{"compound": "HfNb₃Ti₂C₆(100) surface", "space_group": "C2/m", "system": "19.9-Å-thick slab", "method": "AM05", "work function [eV]": 3.8}
{"compound": "V₂CN(110) surface", "space_group": "P4/mmm", "system": "10.3-Å-thick slab", "method": "DFT-PBEsol", "work function [eV]": 4.2}